Simulation summary

According to hybrid DFT (HSE06), Pd5CdAs (space group No. 123) (cell parameters taken from Pd5InAs) has an average DOS within approximately ±0.2 eV of the Fermi level of 0.258 states/eV per atom.
According to OFR2, CuAl6Ge2 (space group P-62m) has an average DOS within approximately ±0.2 eV of the Fermi level of 0.393 states/eV per atom.
According to r²SCAN+SOC, HgPbSn2Te4 (space group No. 10) (remark: doubtful) has an average DOS within approximately ±0.2 eV of the Fermi level of 0.314 states/eV per atom.
At the r²SCAN+rVV10 level, SnSe (space group Fmm2) (at 2 GPa) shows an average DOS within approximately ±0.2 eV of the Fermi level of 0.133 states/eV per atom.